KTlO$_2$(11$\bar{2}$0) surface (R$\bar{3}$m), thickness t = 3.4 Å; SevenNet-0 (machine-learned potential); surface energy 0.41 J/m2
ordered Cs$_{0.5}$Na$_{0.5}$CdSb (C2/m); DFT (PBEsol); volume 31.5 Å³/atom
MoVS$_4$, neutral Vac$_{\mathrm{S}}$ (next to 1 Mo and 2 V) in a sheet, vs. pure elements, 36 atoms/cell; DFT-LDA (remark: doubtful: it includes the strain energy of another functional's geometry); defect formation energy 2.20 eV
Ba$_2$Y$_2$O$_5$(010) surface (C2/m), thickness t = 8.5 Å; r2SCAN+SOC; ionization energy 3.58 eV
CsCrTe$_2$(11$\bar{2}$0) surface (R$\bar{3}$m), thickness t = 8.3 Å; DFT (r2SCAN); surface energy 0.32 J/m2
CoNiGe$_2$ (Pmn2$_1$); SevenNet-l3i5 (machine-learned potential); energy of formation -0.28 eV/atom
Mg$_4$AgGa$_5$(110) surface (P4/mmm), thickness t = 8.4 Å; vdW-DF2 (remark: doubtful: it includes the strain energy of another functional's geometry); surface energy 0.34 J/m2
AgCuSn (F-43m), Pb substituting for Ag, 1 in 8; optB88-vdW; density of states within about 0.4 eV of the Fermi level 0.360 states/eV per atom
Hf$_2$Nb$_2$Ti$_3$C$_7$ (R$\bar{3}$m), B$_{\mathrm{C}}$ (next to 3 Hf and 3 Nb), dopant: B, 14.3%; mBEEF; density of states within about 0.4 eV of the Fermi level 0.217 states/eV per atom
LaPb(001) surface (I4$_1$/amd), thickness t = 16.6 Å; HSE12; work function 2.97 eV
MgPb$_2$Sn$_2$Se$_5$ (Imm2); hybrid DFT (HSE06); computed smallest direct gap 0.626 eV
SrMgGe (Pnma); PBE0; computed widest gap near the Fermi level 1.019 eV; computed gap between filled and empty levels 1.019 eV
TiAg$_2$(10$\bar{1}$1) surface (P6/mmm), thickness t = 6.7 Å; DFT (r2SCAN); surface energy 1.30 J/m2
Cd9Al2Zn13O24 (P31m), middle pair; DFT (r2SCAN) (remark: doubtful: the moment doesn't fit the electron count, so bands are partly filled on this k-mesh); net spin moment of the cell 0.855 μB; largest spin moment on one atom 0.029 μB
Ir3Zn (Imm2), (100) surface, 8.2 Å film; DFT-LDA; computed band gap 0.00 eV
TaPd$_6$Te (P4/mmm), Pt$_{\mathrm{Pd}}$ (next to 8 Pd and 4 Ta), 1 of 24 replaced; r2SCAN+rVV10 (remark: doubtful: it includes the strain energy of another functional's geometry); substitution energy -0.32 eV